{"formula": "Na9Sn4", "sg": "Cmcm, orthorhombic", "case": "sheared by +1.5% between the [010] and [001] axes", "xc": "vdW-DF", "DOS within ~0.4 eV of EF [states/eV per atom]": 0.284}
{"formula": "Ag2Pd7Sn3", "sg": "P3m1, trigonal", "case": "constrained to the Ag2Cu7Sn3 lattice", "xc": "PBEsol", "DOS within ~0.4 eV of EF [states/eV per atom]": 0.367}
{"formula": "Mo3ReS8", "sg": "P-6m2, hexagonal", "xc": "vdW-DF", "DOS within ~0.4 eV of EF [states/eV per atom]": 0.260}
{"formula": "B3Ga2N6Sb", "sg": "P3m1, trigonal", "xc": "PBE", "DOS within ~0.4 eV of EF [states/eV per atom]": 0.141}
{"formula": "HfO4S4W3", "sg": "Cmmm, orthorhombic", "case": "biaxially strained by -1.5% in the (001) plane", "xc": "PBE", "DOS within ~0.4 eV of EF [states/eV per atom]": 0.430, "elastic strain energy [meV per atom]": 7.332, "mean in-plane stress (negative in compression) [GPa]": -5.024}
{"formula": "V5B2Si", "sg": "I4/mcm", "case": "-2% biaxial strain in the (001) plane", "xc": "WC", "DOS within ~0.4 eV of EF [states/eV per atom]": 0.461}
{"formula": "Hf6C5N", "sg": "P-3m1", "xc": "LDA", "DOS within ~0.4 eV of EF [states/eV per atom]": 0.155}
{"formula": "C6Cs2LiMnN6", "sg": "Fm-3m, cubic", "case": "-3% [110] uniaxial strain", "xc": "PBE", "remark": "doubtful", "DOS within ~0.4 eV of EF [states/eV per atom]": 0.217, "electron spin polarization in an energy window around EF [%]": -99.89}
{"formula": "MoN2Zr", "sg": "C2/m, monoclinic", "xc": "PBE", "remark": "doubtful: the average over energy may be far from the value at the Fermi level itself, and can even change the other way", "DOS within ~0.4 eV of EF [states/eV per atom]": 0.396}
{"formula": "MgRuSn4", "sg": "I4/mcm, tetragonal", "case": "biaxially strained by +1.2% in the (001) plane", "xc": "r²SCAN", "remark": "doubtful", "DOS within ~0.4 eV of EF [states/eV per atom]": 0.236}
{"formula": "C6Nb3Ta2V", "sg": "C2/m, monoclinic", "xc": "rSCAN", "DOS within ~0.4 eV of EF [states/eV per atom]": 0.370}
{"formula": "LiO4Ti2 spinel", "case": "+1.5% biaxial strain in (001), no Poisson relaxation", "xc": "RPBE", "DOS within ~0.4 eV of EF [states/eV per atom]": 0.378, "elastic strain energy [meV per atom]": 4.376, "mean in-plane stress (negative in compression) [GPa]": 3.992}
{"formula": "cubic FeO3Sr", "case": "NM calculation", "xc": "revTPSS", "remark": "doubtful", "DOS within ~0.4 eV of EF [states/eV per atom]": 1.151}
{"formula": "C2SiW", "sg": "P3m1, trigonal", "xc": "MS2", "DOS within ~0.4 eV of EF [states/eV per atom]": 0.322}
{"formula": "N2NbTi", "sg": "P4/mmm, tetragonal", "xc": "r²SCAN", "DOS within ~0.4 eV of EF [states/eV per atom]": 0.443}
{"formula": "AuCo9In2", "sg": "Cmmm", "case": "at 6 GPa", "xc": "r²SCAN", "DOS within ~0.4 eV of EF [states/eV per atom]": 0.873, "electron spin polarization in an energy window around EF [%]": -67.71, "largest local magnetic moment (spin contribution) [μ_B]": 1.889}
{"formula": "Ag5Au3Sn8", "sg": "Pm, monoclinic", "xc": "r2SCAN+SOC", "DOS within ~0.4 eV of EF [states/eV per atom]": 0.326}
{"formula": "ordered Ta0.5Nb0.5C", "sg": "C2/m, monoclinic", "case": "atomic ordering with C2/m symmetry", "xc": "revPBE", "DOS within ~0.4 eV of EF [states/eV per atom]": 0.341}
{"formula": "C6Yb", "sg": "P63/mmc, hexagonal", "case": "-2.25% biaxial strain in (0001), no Poisson relaxation", "xc": "PBE+D4", "DOS within ~0.4 eV of EF [states/eV per atom]": 0.194, "elastic strain energy [meV per atom]": 29.26, "mean in-plane stress (negative in compression) [GPa]": -21.49}
{"formula": "O4VW", "sg": "Cmmm, orthorhombic", "case": "ferromagnetic (110) sheets with alternating magnetization", "xc": "PBEsol", "DOS within ~0.4 eV of EF [states/eV per atom]": 0.492, "largest local magnetic moment (spin contribution) [μ_B]": 1.542}
{"formula": "SiZr", "sg": "Cmmm, orthorhombic", "case": "space group Pmm2 prior to optimization", "xc": "LDA", "DOS within ~0.4 eV of EF [states/eV per atom]": 0.508}
{"formula": "orthorhombic FeSe", "sg": "Cmme, orthorhombic", "case": "biaxially strained by -1.5% in the (001) plane", "xc": "r2SCAN+rVV10", "DOS within ~0.4 eV of EF [states/eV per atom]": 0.370, "largest local magnetic moment (spin contribution) [μ_B]": 2.828}
{"formula": "HfNbS8V2", "sg": "P2/m, monoclinic", "xc": "PBE", "remark": "doubtful: the cells may be in different spin or electronic states, so their differences needn't come from the stated change", "DOS within ~0.4 eV of EF [states/eV per atom]": 0.618}
{"formula": "Al6BaHfNi4", "sg": "P6/mmm, hexagonal", "case": "biaxially strained by -2.4% in the (0001) plane", "xc": "PBEsol", "DOS within ~0.4 eV of EF [states/eV per atom]": 0.542, "elastic strain energy [meV per atom]": 12.45, "mean in-plane stress (negative in compression) [GPa]": -5.484}
{"formula": "C4Ge2HfSi5", "sg": "Pmm2, orthorhombic", "case": "+1.6% biaxial strain in (100), no Poisson relaxation", "xc": "GFN1-xTB (tight binding)", "DOS within ~0.4 eV of EF [states/eV per atom]": 0.133}
{"formula": "GeCTe4", "sg": "C2", "case": "at 3 GPa", "xc": "r²SCAN", "DOS within ~0.4 eV of EF [states/eV per atom]": 0.347}
{"formula": "ordered NiGe0.25Si0.75", "sg": "P21/m, monoclinic", "case": "constrained to the Pt4GeSi3 lattice", "xc": "LDA", "DOS within ~0.4 eV of EF [states/eV per atom]": 0.398}
{"formula": "InB5P6", "sg": "Amm2", "xc": "PBE+D3(BJ)", "DOS within ~0.4 eV of EF [states/eV per atom]": 0.093}
{"formula": "HfN3NbTa", "sg": "Cm, monoclinic", "case": "sheared by +1.12% between the [001] and [010] axes", "xc": "PBE", "DOS within ~0.4 eV of EF [states/eV per atom]": 0.321, "elastic strain energy [meV per atom]": 0.720, "shear stress σs [GPa]": 1.872}
{"formula": "NbO2", "sg": "C2/m, monoclinic", "xc": "AM05", "DOS within ~0.4 eV of EF [states/eV per atom]": 0.295}
{"formula": "Sn", "sg": "Pm-3m", "xc": "r²SCAN", "DOS within ~0.4 eV of EF [states/eV per atom]": 0.550, "Γ-point frequency of the computational cell's topmost phonon branch [1/cm]": 120.6}
{"formula": "ZrTa2C3", "sg": "C2/m", "case": "C2/m order with 44% unlike pairs", "xc": "PBEsol", "DOS within ~0.4 eV of EF [states/eV per atom]": 0.288, "E − E(C2/m order, 50% unlike pairs) [meV per atom]": -14.40}